| Crystal | Space group | Case | Functional | Remark | Result |
|---|---|---|---|---|---|
| LuF3 (lutetium fluoride) | Pm-3m, cubic | Ba_Lu, site fraction 1/8 | r²SCAN | - | mean dopant–neighbour distance over the 6 closest atoms 2.489 angstrom; relative change in mean atomic volume -3.022 % |
| ε-tantalum nitride | P-62m, hexagonal | Cr_Ta (6-fold site), dopant: Cr, 5.56% | r²SCAN | doubtful: the cells may differ in a second way, such as a distortion that only some of them made, so their differences needn't come from the stated change | mean dopant–neighbour distance over the 6 closest atoms 2.180 angstrom |